Calculated properties

Within rigid-ion Morse (force field), ordered Sn0.5Si0.5O2 [P63, no. 173] (remark: doubtful) is found to have a θ_D from elastic constants of 359.5 K.